Calculated properties

## Na₂RaFeV₂O₈ (C2/m, monoclinic)
r2SCAN+U results
Nv at 300 K: 8.6e+19 per cm³
energy offset ΔE to the next same-spin valence band: 2.27 eV
ΔE to VB top of opposite spin: 1.71 eV

## Ba₂Np₂O₇ (Imma, orthorhombic)
r²SCAN results
Nv at 300 K: 9e+19 per cm³
energy offset ΔE to the next same-spin valence band: 0.28 eV
ΔE to VB top of opposite spin: 1.94 eV

## Cs₄PaSe₄ (I4̄2m, tetragonal)
r2SCAN+rVV10 results
Nv at 300 K: 1e+21 per cm³
energy offset ΔE to the next same-spin valence band: 1.56 eV
ΔE to VB top of opposite spin: 1.58 eV

## NaCoH₂BP₂O₉ (P2₁/c, monoclinic)
r2SCAN+U results
Nv at 300 K: 5.7e+20 per cm³
energy offset ΔE to the next same-spin valence band: 0.00 eV
ΔE to VB top of opposite spin: 0.51 eV

## Cs₂RbCrO₄ (C2, monoclinic)
r2SCAN+U results
Nv at 300 K: 2.1e+20 per cm³
energy offset ΔE to the next same-spin valence band: 2.40 eV
ΔE to VB top of opposite spin: 2.47 eV

## Fe₂InCl₈ (Cm, monoclinic)
r2SCAN+U+rVV10 results
Nv at 300 K: 5e+20 per cm³
energy offset ΔE to the next same-spin valence band: 0.86 eV
ΔE to VB top of opposite spin: 0.56 eV

## Li5CrF8 (Cmmm)
r2SCAN+U results
Nv at 300 K: 2.3e+21 per cm³
energy offset ΔE to the next same-spin valence band: 0.04 eV
ΔE to VB top of opposite spin: 2.13 eV

## CrSn₂F₁₁ (Iba2, orthorhombic)
r2SCAN+U results
Nv at 300 K: 8.7e+20 per cm³
energy offset ΔE to the next same-spin valence band: 0.00 eV
ΔE to VB top of opposite spin: 1.21 eV